Computed values

r²SCAN+rVV10 run on ZnMe2 adsorbed on bare anatase TiO2(101), non-dissociative adsorption, θ = 0.86 nm⁻² finished: closest bonding distance of adsorbate Zn to surface Ti = 3.22 Å, largest Zn-C bond length change upon adsorption = 0.031 Å